First-principles data

ZnCd3S2Te2 (R3m); DFT-PBEsol; volume 28 Å³ per atom
CuRhScSi2 (F222); HSEsol+SOC; theoretical band gap 0.0 eV
Zn6ZrHfY4 (C2/m); DFT (LDA) (remark: doubtful: it includes the strain energy of another functional's geometry); energy of mixing from Y2ZrZn3 and Y2HfZn3 in the P-3m1 structure -0.426 meV/atom
Be4Te3Se (Amm2), (010)-plane biaxial strain: +2%; PET-MAD-S 1.6+D3(BJ) (machine-learned potential); energy relative to the unstrained cell 5.257 meV/atom; mean in-plane stress, positive in tension 1.868 GPa
InN (indium nitride), +3% axial strain in the [1-100] direction; MS2; theoretical band gap 0.0 eV [experiment: unstrained InN (wurtzite, P63mc): band gap 0.7 eV (298 K, approximate)]
Na3Rb2CsAs2 (R-3m); r2SCAN+SOC (remark: doubtful: the cell and its end members may not have kept one structure); energy of mixing from Cs3Na3As2 and Rb3Na3As2 in the R-3m structure -11.67 meV/atom
InAl3N3P (Pm), -1.5% biaxial strain in the (001) plane; r2SCANh; theoretical smallest direct gap 0.710 eV
4H-Ag (P63/mmc), +2.4% uniaxial strain along [11-20], other dimensions held; GFN1-xTB (tight binding); lowest optical phonon at the zone centre (negative if imaginary) 44.63 cm⁻¹